Computed values

* a-InGaZnO4 cooled at a rate of 3 × 10¹² K/s, O atom (bonded to 1 In and 2 Ga; 2.58 Å from the defect) at an O vacancy holding one H (charge +1; as H on metal; the missing O was bonded to 2 In and 1 Ga; nearest metals Ga at 1.9 Å, In at 2.0 Å, In at 2.4 Å, Ga at 3.3 Å and Zn at 3.4 Å): LAK on r2SCAN geometries (remark: such values missed their lab check; a learned potential made the glass) nuclear quadrupole coupling constant C_Q of ¹⁷O 4.96 MHz